## ThTc2 in P63/mmc
DFT-r2SCAN results
electron-phonon resistivity at 300 K: 62.0 micro-ohm cm

## LiN in Immm, #71
DFT-r2SCAN results
electron-phonon resistivity at 300 K: 22.0 micro-ohm cm

## cubic perovskite BaNbO3 in Pm-3m
DFT-r2SCAN results
electron-phonon resistivity at 300 K: 9.9 micro-ohm cm

## Li2MgIn in Fm-3m
DFT-r2SCAN results
electron-phonon resistivity at 300 K: 8.9 micro-ohm cm

## Mn3AuN in Pm-3m
DFT-PBEsol results
electron-phonon resistivity at 300 K: 31.0 micro-ohm cm

## Zr8N5 in P-4m2
DFT-r2SCAN results
electron-phonon resistivity at 300 K: 56.0 micro-ohm cm

## Zr₃PtCu₂Al₃ in P6̄2m, #189
DFT-r2SCAN results
electron-phonon resistivity at 300 K: 48.0 micro-ohm cm

## Fe₇Ni in Im3̄m, #229
DFT-PBEsol results
electron-phonon resistivity at 300 K: 8.5 micro-ohm cm

## Y₂IrAl₄Ge₂ in I4/mmm, #139
DFT-r2SCAN results
electron-phonon resistivity at 300 K: 27.0 micro-ohm cm

## Rh₂CoSn in I4/mmm, #139
DFT-PBEsol results
electron-phonon resistivity at 300 K: 10.0 micro-ohm cm

## FeB-type TiSi in Pnma
DFT-r2SCAN results
electron-phonon resistivity at 300 K: 21.0 micro-ohm cm
expt.: resistivity 63 μΩ cm (orthorhombic)

## BaRuIrGe₂ in I4̄m2, #119
DFT-r2SCAN results
electron-phonon resistivity at 300 K: 24.0 micro-ohm cm

## Y₃Rh₂PdSn₃ in P6̄2m, #189
PBEsol with spin–orbit coupling results
electron-phonon resistivity at 300 K: 31.0 micro-ohm cm

## TlCrTe₂ in P3̄m1, #164
DFT-PBEsol results
electron-phonon resistivity at 300 K: 150.0 micro-ohm cm

## ScRuRhIn in Pmmm
DFT-r2SCAN results
electron-phonon resistivity at 300 K: 8.6 micro-ohm cm

## Ti₂GeC MAX phase in P6₃/mmc, #194
DFT-r2SCAN results
electron-phonon resistivity at 300 K: 19.0 micro-ohm cm
expt.: resistivity 30 μΩ cm (211 MAX phase, 300 K)